Crystal & Symmetry & Functional & Result \\
\hline
KRb5Br6 & Cm & DFT-PBEsol & relative permittivity ε$_r$ (electronic contribution, averaged over directions) 2.598; n$_{avg}$ (long-wavelength limit, mean over directions) 1.612 \\
cubic Li$_8$Te$_3$S & Pm$\bar{3}$m, cubic & DFT (LDA) & relative permittivity ε$_r$ (electronic contribution, averaged over directions) 4.861; n$_{avg}$ (long-wavelength limit, mean over directions) 2.205; linear birefringence (e-ray index minus o-ray index) 0.000 \\
monoclinic SnSO$_5$ & C2/c, monoclinic & DFT-PBEsol & relative permittivity ε$_r$ (electronic contribution, averaged over directions) 3.114; n$_{avg}$ (long-wavelength limit, mean over directions) 1.764 \\
monoclinic InAl$_2$YN$_4$ & C2/m, monoclinic & DFT-PBEsol & relative permittivity ε$_r$ (electronic contribution, averaged over directions) 7.770; n$_{avg}$ (long-wavelength limit, mean over directions) 2.788 \\